Q: What does DFT-r2SCAN give for a pair made of a Ga atom occupying a Ge lattice site and an As atom occupying a Ge lattice site (Ga_Ge–As_Ge) in rutile germanium dioxide (P42/mnm, #136) (charge 0, atom: Ga with 6 O at 1.92 to 1.97 Å, part of the defect)?
A: The ground-state q_Bader(Ga) is 2.04 e.

Task: estimate the ωB97M-V/C-PCM//B3LYP-D4 result for the aqueous cleavage of the Ti-O bond of Ti(OH)F2-OTi(OH)3 (a cluster model of TiO2) by HCl (3 further explicit waters, etchant at 1 mol/L, its parts already together, an alternative to the lowest path found, a path on which the metal first binds the new group) (remark: this method missed its lab check; the metal has fewer neighbors than in many solids, so may react far more easily than its film; the metal may hold too few waters; ωB97M-V's barriers on metals are below measured ones; forms with a further bridge, which can be much lower, were left out).
Answer: Gibbs free energy barrier at 25 °C (largest rise from the reactants or any preceding minimum) 59.5 kJ mol⁻¹

Q: What does optB88-vdW//rev-vdW-DF2 give for Co(CO)2(NO)* dissociation into Co(CO)2* and NO* on the Co/Si-terminated CoSi2(110) surface (remark: this method puts whole depositions too far uphill)?
A: The ΔE_r (each adsorbed species calculated separately) is -0.02 eV.

Task: estimate the DFT-r2SCAN result for C on O's site next to La on Al's site in α-Al2O3 (R-3c) (charge 0, atom: O with 1 C at 1.71 Å and 4 Al at 1.83 to 2.20 Å, 1.7 Å from the defect).
Answer: ground-state q_Bader(O) -1.41 e and Δq_Bader(O) relative to the pristine bulk 0.26 e

Q: What does PW6B95-D3(BJ)//ωB97X-D3(BJ) give for the exchange reaction Rh(CH2CHCH2)(CO)2(g) + GeH4(g) → RhH(CO)2(g) + GeH3CH2CHCH2(g) (remark: not checked against measurements)?
A: The ΔH_TS (298 K, singlet, step 1 of 2, vs. separated reactants) is 16.3 kJ mol⁻¹.

Task: estimate the DFT-PBEsol result for the band of the O-H stretch of hydrogen-bonded OH bonded to Si (the lower in wavenumber of 2 such; one mode per cell) at the reacting site after the step O-H* + Hf(OiPr)4 → O-Hf(OiPr)3* + iPrOH on α-cristobalite SiO2(101) surface with 4.9 single silanol groups per nm² (1.6 nm² cell) (remark: not checked against measurements; another conformer than in r2SCAN+rVV10; the product may have lower forms).
Answer: infrared intensity per cell for polarization perpendicular to the surface 340 km/mol

Q: What does r²SCAN+rVV10 on r²SCAN geometries give for an Mo atom dissolved interstitially in amorphous Sc2O3 (charge +4, Fermi level at mid-gap, mean over cells' lowest sites) (remark: not checked against measurements; a learned potential made the glass)?
A: The formation energy in the Mo-rich limit (bulk Mo reference) is -0.98 eV and the solution energy (atomic Mo reference) is -6.97 eV.

Q: What does r²SCAN+rVV10 give for the reaction C3H8(g) → CH(CH3)2* + H* (dissociative adsorption; CH(CH3)2 goes to the In adatom and H to the In rest atom) at an adatom and the nearest rest atom (bare In and bare In) on clean InN(0001) 2x2, In adatom model (1.30 nm² cell) (remark: its electronic state is in doubt; the path was followed in a higher electronic state; the surface has already gained unpaired spins)?
A: The ZPE shift of the forward reaction barrier, from the adsorbed state is -0.19 eV and the zero-point vibrational energy (ZPVE) correction to the adsorption energy of the reactant before it reacts is 0.01 eV.

Task: estimate the DFT-r2SCAN result for diffusion of B along the (11-23)[1-100] symmetric tilt GB in hcp Ru (remark: this method missed its lab check).
Answer: E_segr vs the solute in its ground-state site in bulk Ru (<0 = bound) -2.09 eV

Task: estimate the G0W0@ωB97X-D3(BJ)//ωB97X-D3(BJ) result for gaseous PhNMe2 (name: N,N-dimethylaniline).
Answer: binding energy of occupied level 1, counted from the highest, with levels of like energy grouped 7.4 eV, binding energy of occupied level 2, counted from the highest, with levels of like energy grouped 9.0 eV, binding energy of occupied level 3, counted from the highest, with levels of like energy grouped 10.2 eV, binding energy of occupied level 4, counted from the highest, with levels of like energy grouped 11.8 eV, binding energy of occupied level 5, counted from the highest, with levels of like energy grouped 12.4 eV and binding energy of occupied level 6, counted from the highest, with levels of like energy grouped 12.4 eV

Q: What does DFT-r2SCAN give for an In atom (bonded to 6 O; to 5 O without the defect; 3.38 Å from the defect) at an O vacancy (charge +2; the missing O was bonded to 2 In, 1 Ga and 1 Zn; nearest metals In at 2.3 Å, In at 2.6 Å, Zn at 2.7 Å, Ga at 2.7 Å and In at 3.4 Å) in amorphous In-Ga-Zn oxide (In:Ga:Zn = 2:3:1) (remark: such values missed their lab check, which had only other elements; a learned potential made the glass)?
A: The quadrupole coupling constant C_Q of ¹¹⁵In is 206 MHz and the EFG tensor asymmetry is 0.45.

Q: What does r²SCAN+rVV10 with HSE06 band edges give for a Rh atom occupying an Al lattice site (Rh_Al) in gallium aluminum antimonide (GaAlSb2) (P-4m2, #115) (an ordered alloy, with the pure elements as reservoirs) (remark: a lower state may be missing; not checked against measurements)?
A: The formation energy for E_F in the middle of the band gap is 1.69 eV and the stable charge state q at midgap E_F is 0.00 e.

Task: estimate the r²SCAN-D4/SMD//B3LYP-D4 result for the aqueous cleavage of the Si-Si bond of SiH(SiH3)(OH)-SiH3 (a cluster model of silicon) by F⁻ with NH4⁺ (3 further explicit waters, etchant at 1 mol/L, its parts already together, associative path) (remark: this method missed its lab check; the change with temperature is unreliable).
Answer: log10 of the Eyring rate constant per bond (s⁻¹) at 80 °C and 1 M preassociated etchant 1.9

Q: What does rev-vdW-DF2//r²SCAN+rVV10 give for the reaction O(surface) + 1/2 S2(g) → S(surface) + 1/2 O2(g) on initially bare tetragonal SrTiO3(001), SrO-ended, after replacing 5.0 O per nm² by S (1.21 nm² cell) (remark: not checked against measurements)?
A: The average ΔE of reaction over the coverage range from zero to the present coverage is 1.00 eV.

Task: estimate the TASK on r²SCAN geometries result for the F-43m phase of BP with Sn-for-B substitution at 6.25% of the B positions (doping level 2.7×10²¹ cm⁻³) (periodic array of neutral dopants, at the undoped r2SCAN lattice, no spin-orbit coupling) (remark: not checked against measurements).
Answer: ΔE_C on doping, lowest sublevel of the split edge -0.243 eV, spectral weight of the lowest level of the split conduction band edge 84 %, ΔE_C on doping, 2nd-lowest sublevel of the split edge 0.466 eV and spectral weight of the first excited sublevel of the split conduction band minimum (CBM) 10 %

Task: estimate the r²SCAN+rVV10 result for the band of the Zn-O stretch of OH bonded to Zn (4 modes per cell) on hydroxylated wurtzite ZnO(10-10), with 3.0 terminal OH, 3.0 bridging OH and 3.0 H2O per nm² (1.3 nm² cell).
Answer: mean length of the bonds involved in the stretch 1.931 angstrom and bond-projected interatomic force constant in Cartesian coordinates 8.4 eV/Å²